First-principles data

We ran optB88-vdW//r²SCAN+rVV10 on the reaction OH* + Si(nBu)(OH)3 → C4H11O3Si* + H2O (Si(nBu)(OH)3 = butyltrihydroxysilane) on methylated a-SiO2 (SiOCH model) with 2.8 Si-CH3 and 1.4 OH per nm² (1.45 nm² cell) (remark: r2SCAN+rVV10 missed its lab check on barriers; one patch of a glass that a learned potential made; the slab may have a lower form) and found that its activation energy E_a referenced to the adsorbed state is 1.57 eV and its E_TS − E(separated reactants) is 0.20 eV.
When the reaction N-SiH(NMe2)2* + H → N-SiH(NMe2)(NMeCH2)* + H2 (hydrogen abstraction by a radical; following N-H* + SiH(NMe2)3 → N-SiH(NMe2)2* + HNMe2; the grafted Si is bonded to one NH of the surface) on (0001) surface of β-Si3N4 covered by 6.0 NH2 and 6.0 NH per nm² (1.50 nm² cell) is calculated with ωB97M-V//r²SCAN+rVV10 with a CCSD(T) cluster correction (remark: not checked against measurements), the E_a (relative to the adsorbed state) is 0.08 eV, the saddle-point energy relative to the separated reactants is 0.24 eV, the reverse activation energy from the adsorbed products is 0.75 eV and the overall energy barrier including desorption (largest rise from any state to a later one) is 0.24 eV.
We ran HSE06-D3(BJ)//r²SCAN+rVV10 on the reaction BH3(g) → BH2* + H* (dissociative adsorption; BH2 goes to the Si rest atom and H to the Si adatom) at an adatom and the nearest rest atom (bare Si and bare Si) on clean Si(111)-(2×2) with adatoms (1.54 nm² cell) (remark: r2SCAN+rVV10 missed its lab check on barriers) and found that its E_a (relative to the adsorbed state) is 0.56 eV, its saddle-point energy relative to the separated reactants is -1.06 eV and its reverse barrier is 0.76 eV.
We ran r²SCAN+rVV10 on the etch step (*Si)2(*SiH)GeH + H(g) → (*Si)(*SiH)GeH2 + *Si• (H• breaking the Ge-Si back bond, from the Ge side) on H-terminated Si0.5Ge0.5(100)-(2×1) surface with one H per dimer atom (at a site where one Ge atom starts bonded to H at 1.54, Si at 2.40, Si at 2.41, Si at 2.44 Å, 1.22 nm² cell) (remark: this method missed its lab check on barriers; no saddle was found; one random arrangement of the alloy; semilocal DFT tends to lower or remove radicals' barriers) and found that its barrier height measured from the initial state of the reaction path is 0.00 eV.